Within PBEsol+DMFT, Rb2LiCrBr6(10-10) surface in P-3m1 (thickness t = 12.6 Å) is found to have a computed band gap of 1.24 eV.
Within hybrid DFT (HSE06), Sr2RhGa in R3m is found to have a computed band gap of 0.00 eV.
Within DFT-PBEsol, MgY5Sc4(110) surface in P4/mmm (thickness t = 4.9 Å) is found to have a computed band gap of 0.00 eV.
A (110) film of YNiCu (about 9 Å thick (on the ordered crystal's own axes), with Ag for the outermost Cu) was studied in hybrid DFT (HSE06), where its computed band gap equals 0.00 eV.